Computed values

(101) surface of α-cristobalite SiO2 with 4.9 F/nm², ligand transfer F* + Htfac → tfac* + HF (tfac = trifluoroacetylacetonate), which hands tfac to a top Si atom (originally bonded to 3 O and 1 F), 1.63 nm² slab cell; rev-vdW-DF2//r2SCAN+rVV10 (remark: not checked against measurements); adsorption energy before reaction (negative if bound) -0.45 eV; reaction energy (from the separated reactants to the adsorbed products, before desorption) 0.84 eV; reaction energy (from the separated reactants to the separated products, in the surface's lowest form found) 0.67 eV
Ge(111) with a full layer of H, one on each top Ge atom, etch step (*Ge)2GeI2 + I(g) → (*Ge)GeI3 + *Ge• (I• breaking the Ge-Ge back bond; once the site has reacted with 1 HI), 1.25 nm² slab cell; HSE06-D3(BJ)//r2SCAN+rVV10 with a ωB97M-V cluster correction (remark: not checked against measurements; without the halogen atom's spin-orbit coupling); adsorption energy before reaction (negative if bound) -0.55 eV
Si(100)-(2×1), with one Cl on each dimer atom, etch step Cl2(g) → Cl (held as an anion, near the surface but with no covalent bond to it) + Cl (on the site's neighbour Si and the site's own Si), with the surface's Si-Si (the named bond) parted (the first reaction of Cl2 near the Si-Si back bond of (*Ge)(*Si)SiCl2; once the site has reacted with 1 Cl2; Ge in place of one of the site's Si neighbours), 1.18 nm² cell; HSE06-D3(BJ)//r2SCAN+rVV10 with a ωB97M-V cluster correction (remark: not checked against measurements; includes the strain of a crowded layer); adsorption energy before reaction (negative if bound) -0.20 eV; reaction energy (from the separated reactants to the product) 0.62 eV